Computed values

Crystal & Space group & Functional & Remark & Energy of mixing from WC and WSi in the P-6m2 structure [meV/atom] \\
\hline
W4SiC3 & Fmm2 & AM05 & doubtful: it includes the strain energy of another functional's geometry & 340.9 \\